Calculated properties

Calculations on the (10-1) surface plane of HfTi2Ni2 in C2/m (non-spin-polarized) with DFT (r2SCAN) yield a surface energy of 1.99 J/m².
Calculations on the (1-10) surface plane of Bi8In3IrTa3SbO28 in P1 with DFT (r2SCAN) (remark: may be polar) yield a surface energy of 0.92 J/m².
Calculations on the (101) surface plane of L10 PdAg in P4/mmm with r2SCAN+rVV10 yield a surface energy of 1.51 J/m².
Calculations on the (0001) surface plane of NiAlSi in P3m1 (non-spin-polarized) with DFT (r2SCAN) yield a surface energy of 1.59 J/m².